| Formula | Space group | Functional | Remark | Result |
|---|---|---|---|---|
| orthorhombic WMn$_2$AlB$_4$ | Pmmm | r²SCAN | doubtful | orbital magnetic moment of the most magnetic element 0.005 Bohr magnetons |
| Mn3Zn | R-3m | PBEsol | - | orbital magnetic moment of the most magnetic element 0.007 Bohr magnetons |
| MgFePd6 | P4/mmm | PBEsol | - | orbital magnetic moment of the most magnetic element 0.059 Bohr magnetons; Poisson's ratio (Voigt–Reuss–Hill average) 0.341; longitudinal sound velocity v$_l$ (polycrystalline) 4.949 km/s; shear sound speed (polycrystalline) 2.429 km/s; θ$_D$ from the mean sound velocity 333.8 K |
| FeRh4AuGa2 | P4/mmm | LDA | - | orbital magnetic moment of the most magnetic element 0.072 Bohr magnetons; Poisson's ratio (Voigt–Reuss–Hill average) 0.367; longitudinal sound velocity v$_l$ (polycrystalline) 5.115 km/s; shear sound speed (polycrystalline) 2.342 km/s; θ$_D$ from the mean sound velocity 330.2 K |